DFT results

PET-OMat-S (machine-learned potential) run on rhombohedral CaHgI2 in R-3m finished: compression modulus = 4 GPa
PET-OMat-S (machine-learned potential) run on Pb2SnS2Te in P-3m1 finished: compression modulus = 47 GPa
DFT (PBEsol) run on tetragonal Al2SiS in I-42d finished: compression modulus = 69 GPa
PET-OMat-S (machine-learned potential) run on cubic La2CrGa6 in Fm-3m (remark: not the ground state) finished: compression modulus = 67 GPa
MACE-MPA-0 (machine-learned potential) run on cubic Fe4Ir4Mn4Al3Ga in P-43m finished: compression modulus = 172 GPa
DFT (PBEsol) run on tetragonal InAl2P2As in I-4m2 finished: compression modulus = 75 GPa
DFT (r2SCAN) run on monoclinic CsTlO2 in C2/m finished: compression modulus = 80 GPa
DFT (PBEsol) run on YNi2Ga in R-3m finished: compression modulus = 102 GPa
DFT (PBEsol) run on monoclinic K2RbAg3O6 in P2/m finished: compression modulus = 50 GPa
PET-MAD-S 1.6 (machine-learned potential) run on tetragonal La5TlS4 in I4/m finished: compression modulus = 74 GPa
hybrid DFT (HSE06) run on Zr6In4AlGa in I4/mmm finished: compression modulus = 104 GPa
DFT (PBEsol) run on TaWCr2 in Fm-3m finished: compression modulus = 271 GPa
MACE-MPA-0 (machine-learned potential) run on Fe2Ni5 in C2/m finished: compression modulus = 187 GPa
PET-MAD-S 1.6 (machine-learned potential) run on tetragonal TaW2Mo4 in I4mm finished: compression modulus = 193 GPa
MACE-MPA-0 (machine-learned potential) run on tetragonal Th2NSbO in I-4m2 finished: compression modulus = 98 GPa
SevenNet-l3i5 (machine-learned potential) run on tetragonal Nb2Rh3Zn in P4/mmm finished: compression modulus = 182 GPa